First-principles data

When the twinned slab bounded by two (111) twin boundaries three interplanar spacings apart in aluminum antimonide (F-43m, no. 216) (both interfaces combined) is calculated with PBEsol on r2SCAN geometries, the step in an electron's potential energy across the fault (going towards the cation face) is 0.008 eV.

We ran r2SCAN meta-GGA on Na diffusion by exchange with a vacancy in scandium trialuminide (Pm-3m, no. 221) (on the Al sublattice, in a pair with one Al vacancy) and found that its Bader charge of Na (in the lowest state) is 0.70 e, its magnetic moment of Na (in the lowest state) is 0.0 μB, its relaxation volume (in the lowest state) is 9.1 Å³, its shortest Na-Al distance (in the lowest state) is 2.84 Å and its shortest Na-Sc distance (in the lowest state) is 2.90 Å.

When wurtzite-structure GaN with 25% of its cation sites occupied by Sc ((0001)-oriented film at +1% biaxial strain, single Ga36Sc12N48 special quasirandom structure) is calculated with r2SCAN meta-GGA (remark: not checked against measurements), the static permittivity perpendicular to c (at fixed strain) is 10.71 and the static permittivity along c (at fixed strain) is 13.10.

We ran RPBE on rescaled r2SCAN geometries on B trapped at a vacancy of Ta in TaC (Fm-3m) (B next to 3 C) (remark: not checked against measurements) and found that its binding energy of interstitial B to the vacancy (positive if they attract, without zero-point energy) is 3.08 eV and its binding energy of interstitial B to the vacancy (positive if they attract, with zero-point energy from r2SCAN) is 3.10 eV.

We ran RPBE on a nearest-neighbor V_{Co}–Mo_{Co} pair in CaF2-type cobalt disilicide (minimum-energy geometry along the jump path) (remark: not checked against measurements) and found that its relaxation volume is 5.1 Å³.

We ran HSE06 on r2SCAN+rVV10 geometries on wurtzite Al0.75Sc0.25N with Zn on 8.33% of the cation sites and Si on 8.33% of the cation sites (stress-free, one quasi-random Al28Sc12Si4Zn4N48 cell, lowest unconstrained path found for polarization reversal in 48 formula units) (remark: not checked against measurements) and found that its switching barrier is 67.1 meV per formula unit.

When a free-standing (010) film of 6 cation layers cut from monoclinic (P21/c) HfO2 (in-plane lattice relaxed, with areas as cut, bare) is calculated with r2SCAN+rVV10 (remark: not checked against measurements), the mean bond length of O bound to 2 cations (at the surface) is 1.97 Å, the mean Bader charge of O bound to 2 cations (at the surface) is -1.23 e, the mean bond length of O bound to 4 cations (at the surface) is 2.21 Å and the mean Bader charge of O bound to 4 cations (at the surface) is -1.36 e.

When Ti_i in amorphous W4N (optimized from starting points in the largest free-volume pockets, avg. over sites) is calculated with r2SCAN meta-GGA (remark: this method missed its lab check; a learned potential made the glass; other atoms move most in some hops; some hops don't start from their lowest state; some hops end in hardly any well; the glass settled further at some sites; single hops understate the barrier to diffusion), the barrier of the easiest single hop is 1.87 eV and the solution energy at the easiest hop's saddle (against bulk Ti) is 1.59 eV.

When SiH3CH3 adsorbed on Si/Ti-terminated Ti5Si3(0001) is calculated with optB88-vdW//rev-vdW-DF2 (remark: the same calculation in rev-vdW-DF2 missed its lab check; the program warned about an electronic state), the adsorption energy (negative if bound) is -2.37 eV and the formation energy (against CH4(g), SiH4(g) and H2(g)) is -2.13 eV.

We ran HSE06-D3(BJ)//r2SCAN+rVV10 on the etch step (*Ge)2(*SiH)GeH + HF(g) → (*Ge)2GeHF + *SiH2 (HF breaking the Ge-Si dimer bond) on H-terminated Si0.5Ge0.5(100)-(2×1) surface with one H per dimer atom (1.22 nm² surface cell) (remark: r2SCAN+rVV10 missed its lab check on barriers; one random arrangement of the alloy) and found that its activation barrier (from the adsorbed state) is 1.57 eV, its transition-state energy (relative to the separated reactants) is 1.43 eV, its reverse barrier is 1.78 eV and its overall barrier (largest rise from any state to a later one) is 1.57 eV.

We ran r2SCAN meta-GGA on wurtzite Ga0.75Sc0.25N with O on 6.25% of the anion sites and compensating vacancies on 2.08% of the cation sites (stress-free, one quasi-random Ga35Sc12N45O3 cell, uniform polarization reversal through the layered hexagonal structure) and found that its spontaneous polarization (half the charge switched along c) is 116.9 μC/cm².

We ran r2SCAN on r2SCAN+rVV10 geometries on a Si atom (in H6NSi3; bonded to 2 H and N, and to Mo of the surface) of reacted trisilylamine (split into H6NSi3 (on Mo and O) and 3 × H (on Mo)) on 0.5 ML O(3-fold hollow)/Mo(110)-(2×1) (adsorption density 0.89 nm⁻²) (remark: other products may be lower) and found that its Bader charge of Si (ground state) is 1.92 e, its Bader charge of Si (with the core hole, counting its charge) is 1.29 e and its adsorbate's gain of Bader electrons with the core hole (which overstates the charge transfer) is 0.81.

We ran DD-r2SCAN on a H_{i} center in monoclinic zirconia (P21/c, no. 14) (total magnetic moment 1 μB for q = 0 and 0 μB for q = -1, metastable configuration at q = -1) (remark: one charge is never the lowest (negative U); a lower electronic state was found; the host also self-traps holes; such values missed their lab check) and found that its vertical emission energy if radiative (hole capture at charge -1) is 4.99 eV.

We ran a mean-field microkinetic model on r2SCAN+rVV10//rev-vdW-DF2 (worse than guessing on published processes) on thermal ALD of Ru on Ru(0001) from Ru(MeCp)2, then CH3CH2I, then H2 (doses: 10 Pa for 2 s then 100 Pa for 10 s then 100 Pa for 10 s, with 5 s purges) (remark: this model missed its lab check; the model has no sink for the precursor's carbon, so any that stays limits growth; self-limited growth, with solid C favoured) and found that its net Ru growth per cycle (400 °C) is 0.55 atoms/nm².

When a H_{i} center in 4H-silicon carbide (P63mc, no. 186) (4H polytype, -1 charge state, defect concentration 1×10²⁰ cm⁻³, free-carrier scattering neglected) is calculated with HSE06 (partly with r2SCAN force constants) + T-matrix and Boltzmann transport (remark: the same calculation in r2SCAN missed its lab check on dopants that give free carriers; the defect's scattering is probably a little low), the mean phonon-defect scattering rate from the force-constant change alone (2 THz) is 0.12 ns⁻¹, the mean phonon-defect scattering rate from the force-constant change alone (3 THz) is 0.67 ns⁻¹, the mean phonon-defect scattering rate from the force-constant change alone (4 THz) is 2.6 ns⁻¹, the mean phonon-defect scattering rate from the force-constant change alone (6 THz) is 46 ns⁻¹, the mean phonon-defect scattering rate from the force-constant change alone (8 THz) is 130 ns⁻¹ and the mean phonon-defect scattering rate from the force-constant change alone (12 THz) is 47 ns⁻¹.

When C substituting for Mo in an off-center position in Mo3Al8 (C2/m, no. 12) (2a sublattice of Mo, cell setting with β = 101°) is calculated with RPBE (remark: not checked against measurements), the formation energy relative to that of C's most stable site (extreme Al-rich limit, where a native defect costs no energy) is 0.80 eV, the formation energy relative to that of C's most stable site (extreme Mo-rich limit, where a native defect costs no energy) is 3.17 eV and the formation energy relative to that of C's most stable site (chemical potentials midway between their two extremes) is 1.99 eV.

When two H trapped at one O vacancy in amorphous In–Ga–Zn–O with an In:Ga:Zn cation ratio of 2:1:1 (mean across sites) is calculated with HISS + transition-state theory with r2SCAN prefactors (remark: a learned potential made the glass; not checked against measurements), the log10 of the lowest-barrier hop's rate per second (charge 0, from two H on metals to one H on metal and a hydroxyl, at 100 °C) is -1.8, the log10 of the lowest-barrier hop's rate per second (charge 0, from two H on metals to one H on metal and a hydroxyl, at 250 °C) is 2.4 and the log10 of the lowest-barrier hop's rate per second (charge 0, from two H on metals to one H on metal and a hydroxyl, at 400 °C) is 4.9.

We ran HSE06 hybrid DFT on interstitial Co in Si2ON2 (Cmc21) (remark: a lower state may be missing; less sure for a partly filled d or f shell; the host's gap may be too narrow; this method missed its lab check) and found that its transition level above valence band (+2/+1) is 1.89 eV, its transition level below conduction band (+2/+1) is 4.70 eV, its transition level above valence band (+1/-1) is 4.65 eV, its transition level below conduction band (+1/-1) is 1.95 eV, its transition level above valence band (-1/-2) is 5.49 eV and its transition level below conduction band (-1/-2) is 1.10 eV.

We ran optB88-vdW//rev-vdW-DF2 on CH3N(CH3)CHCHN(CH3)CH3 adsorbed on Ni-terminated δ-Ni2Si(100) (axes b < a < c) (remark: the same calculation in rev-vdW-DF2 missed its lab check on binding energies) and found that its harmonic free energy of adsorption at 10 Pa (200 °C) is -0.96 eV, its harmonic free energy of adsorption at 10 Pa (300 °C) is -0.66 eV and its harmonic free energy of adsorption at 10 Pa (400 °C) is -0.37 eV.

We ran GGA-PBEsol on the band of the Hf-Cl stretch of Cl bonded to Hf (mixed with the torsion of OH bonded to Si; one mode per cell) at the reacting site before the step O-H* + O-HfCl3* → (O)2HfCl2* + HCl (earlier: HfCl4 binds at O-H and loses Cl as HCl) on amorphous SiO2 with a surface OH density of 4.1 nm⁻² (cell area 1.5 nm²) (remark: not checked against measurements; one small patch, and a learned potential made the glass; less sure, as it couples to atoms that were held) and found that its infrared intensity (per cell, field normal to the surface) is 18 km/mol.

When the gas-phase dissociative ionization e⁻ + SbCl2(SMe) → SbCl2 + SMe⁺ + 2 e⁻ is calculated with CCSD(T)//ωB97X-D3(BJ) (remark: not checked against measurements), the thermochemical threshold energy at 0 K is 11.75 eV.

When the aqueous equilibrium [WO3(H3SiO4)]⁻ ⇌ [WO3(H2SiO4)]²⁻ + H⁺ (ligand, in any protonation state: silicate) is calculated with DLPNO-CCSD(T)/CBS//B3LYP-D4 plus ωB97M-V/SMD solvation with no outer waters and a literature proton hydration energy (remark: the same calculation in ωB97M-V/SMD missed its lab check; the method's mean absolute error on like measurements is 4.4 log units), the pKa at 25 °C is 15.7.

We ran r2SCAN+rVV10 on an inhibitor layer of HCOOH (bound by HCOOH + NH2* → CHO2* + NH3) on amorphous Si3N4 with 4.3 NH2 and 4.3 NH per nm² (1.16 nm² cell) (remark: this method missed its lab check on layers' densities and losses; one patch of a glass that a learned potential made; the slab has a lower form) and found that its saturation coverage (until sites run out or further molecules gain over 0.6 eV less than the first) is 4.3 molecules per nm².

When the Ru monovacancy on the Al termination of Os2Al3-type Ru2Al3(001) (unreconstructed surface, lowest-energy termination) is calculated with PBEsol + transition-state theory with r2SCAN vibrations (remark: the same calculation in r2SCAN missed its lab check on pure metals' adatoms; uses lower magnetic states in which it wasn't relaxed), the log10 of the defect's own diffusion coefficient in cm²/s at 300 °C is -28.2, the log10 of the surface mass-transport diffusivity δD in cm³/s at 100 °C (stoichiometric crystal) is -70.5, the log10 of the surface mass-transport diffusivity δD in cm³/s at 300 °C (stoichiometric crystal) is -48.7 and the log10 of the surface mass-transport diffusivity δD in cm³/s at 400 °C (stoichiometric crystal) is -42.7.